CaBe2N2 (I4/mcm) by HSE06 => ion-clamped dielectric constant 4.58, index of refraction (n) 2.14, optical birefringence 0.022, R (below Eg) 0.132, electronic polarizability αe 6.80 Å³ per formula unit
In2GeTe4 (I-4) by r2SCAN and r2SCAN+rVV10 => ion-clamped dielectric constant 10.8, ε0 − ε∞ 9.71, index of refraction (n) 3.29, optical birefringence 0.012, R (below Eg) 0.285, electronic polarizability αe 46.3 Å³ per formula unit
La3Mn2Sb3O14 (R-3m) by HSE06 => ion-clamped dielectric constant 3.96, index of refraction (n) 1.99, optical birefringence 0.004, R (below Eg) 0.110, electronic polarizability αe 34.9 Å³ per formula unit
CaZn(TeO3)2 (C2/c) by r2SCAN and r2SCAN+rVV10 => ion-clamped dielectric constant 3.42, ε0 − ε∞ 5.56, index of refraction (n) 1.85, optical birefringence 0.093, R (below Eg) 0.089, electronic polarizability αe 18.0 Å³ per formula unit
Ca4SnTe5 (I4/mmm) by r2SCAN and r2SCAN+rVV10 => ion-clamped dielectric constant 10.9, index of refraction (n) 3.31, optical birefringence 0.874, R (below Eg) 0.287, electronic polarizability αe 58.8 Å³ per formula unit, maximum polar LO phonon wavenumber 215 1/cm
Ca3Fe2W2O12 (Pm) by HSE06 => ion-clamped dielectric constant 4.91, index of refraction (n) 2.22, optical birefringence 0.008, R (below Eg) 0.143, electronic polarizability αe 30.7 Å³ per formula unit
Mg6NiMnO8 (P4/mmm) by r2SCAN+U and HSE06 => ion-clamped dielectric constant 3.44, ε0 − ε∞ 7.76, index of refraction (n) 1.85, optical birefringence 0.038, R (below Eg) 0.089, electronic polarizability αe 16.3 Å³ per formula unit
double perovskite Ba2CdReO6 by PBEsol+U (remark: has imaginary modes) => ion-clamped dielectric constant 9.98, index of refraction (n) 3.16, optical birefringence 0.000, R (below Eg) 0.269, electronic polarizability αe 25.5 Å³ per formula unit, maximum polar LO phonon wavenumber 669 1/cm
Nb2Co2AlSb (I-42d) by r2SCAN => ion-clamped dielectric constant 22.2, ε0 − ε∞ 12.2, index of refraction (n) 4.71, optical birefringence 0.007, R (below Eg) 0.422, electronic polarizability αe 20.7 Å³ per formula unit
PbTi3O7 (P2_1/m) by r2SCAN => ion-clamped dielectric constant 5.94, ε0 − ε∞ 43.8, index of refraction (n) 2.44, optical birefringence 0.088, R (below Eg) 0.175, electronic polarizability αe 19.9 Å³ per formula unit
PdTeI2 (P-1) by r2SCAN and r2SCAN+rVV10 => ion-clamped dielectric constant 15.2, ε0 − ε∞ 22.5, index of refraction (n) 3.90, optical birefringence 1.282, R (below Eg) 0.351, electronic polarizability αe 24.7 Å³ per formula unit
K3Si(NO3)F6 (P6_3/mmc) by r2SCAN => ion-clamped dielectric constant 2.04, ε0 − ε∞ 3.76, index of refraction (n) 1.43, optical birefringence 0.078, R (below Eg) 0.031, electronic polarizability αe 11.9 Å³ per formula unit
chalcopyrite AGS (I-42d) by r2SCAN => ion-clamped dielectric constant 6.25, ε0 − ε∞ 2.78, index of refraction (n) 2.50, optical birefringence 0.060, R (below Eg) 0.184, electronic polarizability αe 13.1 Å³ per formula unit; vs measured: electronic permittivity 5.7 (chalcopyrite), refractive index 2.4 (chalcopyrite), size of the birefringence 0.053 (single crystal, negative (ne < no))
perovskite KUO3 by r2SCAN+U and HSE06 => ion-clamped dielectric constant 4.12, ε0 − ε∞ 13.4, index of refraction (n) 2.03, optical birefringence 0.000, R (below Eg) 0.115, electronic polarizability αe 9.72 Å³ per formula unit
PBr7 (tetrabromophosphonium tribromide) (Pnma) by HSE06 => ion-clamped dielectric constant 4.52, index of refraction (n) 2.13, optical birefringence 0.326, R (below Eg) 0.130, electronic polarizability αe 33.1 Å³ per formula unit
La3CuGeSe7 (P63) by HSE06 => ion-clamped dielectric constant 7.50, index of refraction (n) 2.74, optical birefringence 0.033, R (below Eg) 0.216, electronic polarizability αe 50.0 Å³ per formula unit
Yb(SeO3)F (ytterbium fluoride selenite) (P2_1/c) by HSE06 => ion-clamped dielectric constant 3.32, index of refraction (n) 1.82, optical birefringence 0.148, R (below Eg) 0.085, electronic polarizability αe 8.18 Å³ per formula unit
ScAl(BO3)2 (R-3) by r2SCAN => ion-clamped dielectric constant 3.37, ε0 − ε∞ 7.52, index of refraction (n) 1.84, optical birefringence 0.076, R (below Eg) 0.087, electronic polarizability αe 9.41 Å³ per formula unit
Ca2VO3(AsO4) (Cm) by r2SCAN => ion-clamped dielectric constant 3.16, ε0 − ε∞ 5.12, index of refraction (n) 1.78, optical birefringence 0.052, R (below Eg) 0.078, electronic polarizability αe 16.0 Å³ per formula unit
B2AsP (I-42d) by HSE06 => ion-clamped dielectric constant 8.71, index of refraction (n) 2.95, optical birefringence 0.005, R (below Eg) 0.244, electronic polarizability αe 8.68 Å³ per formula unit
beta-tin(II) tetraborate by HSE06 => ion-clamped dielectric constant 3.65, index of refraction (n) 1.91, optical birefringence 0.021, R (below Eg) 0.098, electronic polarizability αe 11.5 Å³ per formula unit
Lu2Si2O7 (lutetium disilicate) (P2_1/c) by HSE06 => ion-clamped dielectric constant 3.01, index of refraction (n) 1.74, optical birefringence 0.045, R (below Eg) 0.072, electronic polarizability αe 13.1 Å³ per formula unit; vs measured: Lu2Si2O7 (C2/m): refractive index 1.74 (Ce-doped)
BaFe2O4 (Cmc21) by HSE06 => ion-clamped dielectric constant 3.91, index of refraction (n) 1.98, optical birefringence 0.075, R (below Eg) 0.108, electronic polarizability αe 12.8 Å³ per formula unit
KNd2NbO6 (C2/m) by r2SCAN => ion-clamped dielectric constant 3.87, ε0 − ε∞ 9.59, index of refraction (n) 1.97, optical birefringence 0.038, R (below Eg) 0.106, electronic polarizability αe 17.7 Å³ per formula unit
CaMo2O4 (Pnma) by HSE06 => ion-clamped dielectric constant 5.52, index of refraction (n) 2.35, optical birefringence 0.320, R (below Eg) 0.162, electronic polarizability αe 12.0 Å³ per formula unit
Rb2ZrF6 (rubidium hexafluorozirconate) (P-3m1) by HSE06 => ion-clamped dielectric constant 2.10, index of refraction (n) 1.45, optical birefringence 0.017, R (below Eg) 0.034, electronic polarizability αe 9.93 Å³ per formula unit
Mg3ZnO4 (Cm) by r2SCAN => ion-clamped dielectric constant 3.09, ε0 − ε∞ 3.31, index of refraction (n) 1.76, optical birefringence 0.023, R (below Eg) 0.076, electronic polarizability αe 9.26 Å³ per formula unit
Y6TeO12 (R-3) by r2SCAN => ion-clamped dielectric constant 3.86, ε0 − ε∞ 10.2, index of refraction (n) 1.96, optical birefringence 0.028, R (below Eg) 0.106, electronic polarizability αe 30.1 Å³ per formula unit
Ca2WN3 (P-1) by r2SCAN => ion-clamped dielectric constant 6.12, ε0 − ε∞ 8.82, index of refraction (n) 2.47, optical birefringence 0.287, R (below Eg) 0.180, electronic polarizability αe 13.8 Å³ per formula unit
Na2SiO3 (disodium metasilicate) (Cmc2_1) by HSE06 => ion-clamped dielectric constant 2.27, index of refraction (n) 1.51, optical birefringence 0.016, R (below Eg) 0.041, electronic polarizability αe 5.44 Å³ per formula unit; vs measured: refractive index 1.52 (298 K, solid)
LiGaSiO4 (Pna2_1) by HSE06 => ion-clamped dielectric constant 2.57, index of refraction (n) 1.60, optical birefringence 0.024, R (below Eg) 0.054, electronic polarizability αe 6.81 Å³ per formula unit
α-trilithium nitride by r2SCAN (remark: has imaginary modes) => ion-clamped dielectric constant 5.12, ε0 − ε∞ 4.73, index of refraction (n) 2.26, optical birefringence 0.055, R (below Eg) 0.150, electronic polarizability αe 6.01 Å³ per formula unit; vs measured: refractive index 2.12 (at 589 nm)